First-principles data

Q: What does DFT-r2SCAN give for monoclinic Ba₂Ir₃O₈ [No. 12]?
A: The lattice constant a is 11.93 Å, the lattice constant b is 6.449 Å and the lattice constant c is 5.445 Å.

Task: estimate the mBEEF result for W substituting for Mo (W_Mo) in trigonal TiV₂MoN₄ [No. 156] (1-in-4 replacement).
Answer: density of states within about 0.4 eV of the Fermi level 0.398 states/eV per atom

Task: estimate the DFT-PBEsol result for orthorhombic VTiSi₄ [No. 22].
Answer: formation energy -0.61 eV per atom

Task: estimate the optPBE-vdW result for Y substituting for Ca in CaMg3O4 [Cmmm] (1 in 6).
Answer: calculated widest gap near the Fermi level 4.185 eV and calculated gap between filled and empty levels 0.000 eV

Q: What does DFT-r2SCAN give for a film, in (110) orientation, of Pt₂Ag₃ (thickness ≈ 9 Å, indexed as {210} in the underlying cubic cell, Au substituted for the outermost Ag)?
A: The density of states within about 0.2 eV of the Fermi level is 0.527 states/eV per atom.

Q: What does DFT-r2SCAN give for rhombohedral Y₂Fe₁₇N₃?
A: The lattice constant a is 8.686 Å and the lattice constant c is 12.60 Å.

Q: What does PET-OMat-S (machine-learned potential) give for orthorhombic CaZnAsH [No. 36]?
A: The volume is 18.2 Å³ per atom.

Task: estimate the DFT-PBEsol result for monoclinic In₄Ga₂SbP₅ [No. 12].
Answer: formation energy 0.00 eV per atom

Q: What does DFT-HSE06 give for rhombohedral Ni₆ZnAl₈ [No. 148] (remark: doubtful)?
A: The density of states within about 0.4 eV of the Fermi level is 0.264 states/eV per atom.

Task: estimate the DFT-r2SCAN result for Li substituting for Si in Ir3Si [I4/mcm] (1 in 8).
Answer: substitution energy 2.06 eV

Task: estimate the DFT-r2SCAN result for SrMgAgSn2 [I-4m2].
Answer: volume 26.5 Å³ per atom

Q: What does DFT-PBEsol give for TaNbMnB4 [Imm2]?
A: The lowest optical phonon at the zone centre (negative if imaginary) is 168.6 cm⁻¹.

Task: estimate the HISS result for the (010) monoclinic Hf₂N₂O surface [No. 11] (5.1 Å thin film).
Answer: electron affinity 1.98 eV

Q: What does PBEsol+DMFT give for Co substituting for Mn (Co_Mn) in tetragonal CuMn₂Se₄ [No. 141] (1-in-8 replacement)?
A: The largest lasting moment of a d shell in the paramagnet is 3.718 μB and the largest instantaneous moment of a d shell is 3.873 μB.

Q: What does WC give for a neutral As-on-Al antisite defect (As_Al) (site 7 of 7) in monoclinic ordered In₀.₁₂₅Al₀.₈₇₅P₀.₅As₀.₅ [No. 6] (32 atoms per supercell, pure elements as reference) (remark: doubtful: it includes the strain energy of another functional's geometry)?
A: The formation energy is 2.32 eV.

Task: estimate the DFT-HSE06 result for the (100) orthorhombic WPt₅ surface [No. 65] (7.8 Å thin film).
Answer: density of states within about 0.2 eV of the Fermi level 0.534 states/eV per atom